1. Al(N(CH3)2)2F/Al3Ta(110) (Al-terminated): rev-vdW-DF2 minimum adsorbate–surface Al–Ta distance 2.69 Å, shortest adsorbate-surface Al-Al bond length 2.71 Å, minimum adsorbate–surface N–Al distance 2.11 Å, minimum adsorbate–surface F–Al distance 1.93 Å, r_max(Al–N), adsorbate-internal bonds 1.97 Å, r(C–N) within the adsorbate 1.48 Å